Task: estimate the r²SCAN result for Ba3Ir2O9 in R-3c.
Answer: m_e* 13.00 m_e

Task: estimate the r²SCAN result for CaCuCrSe3 in P21/m.
Answer: closest Cu–Se contact distance 2.42 Å, closest Cr–Se contact distance 2.54 Å and closest Ca–Se contact distance 3.00 Å